Computed values

Compound  Space group  Method  RPBE-calculated carbon adsorption energy ΔE_C* [eV]
(221)-oriented orthorhombic Co5Ni3 surface  Cmmm, orthorhombic  RPBE  2.23